First-principles data

Task: estimate the HSE06 result for Co3Pt4Ni (100) [I4/mmm] (5.7 Å thick film).
Answer: E_vac − EF 4.8 eV